DFT results

gas-phase dissociation GaHEt → GaEt + H; CCSD(T)//ωB97X-D3(BJ) (remark: not checked against measurements); bond dissociation energy at 0 K: 1.62 eV